First-principles data

With r²SCAN, we obtain for the recoil ejection of SiH2 from the surface of silicon (110) terminated by hydrogen on each top silicon atom, then given 1.6 more hydrogen atoms per nm² (T = 0 K, supercell area 1.25 nm², outward normal recoil of the whole SiH2 species, with its Si atom 1.30 Å deeper than the topmost atom and 2 Si–Si bonds to the surface) (remark: Bader's method divides the host's own bonds unreliably) a Bader charge of the kicked Si (before the kick) of 1.33 e and a mean Bader charge of the Si bonded to it (before the kick) of 0.55 e.